DFT results

crystal; space group; case; method; average nearest-neighbour interatomic distance [Å]; vertical distance between the film's topmost and bottommost nuclei [Å]; separation of the closest pair of atoms [Å]
(010) Ge2N2O surface; Cc; 5.4 Å thick; PBEsol; 1.838; 2.999; 1.799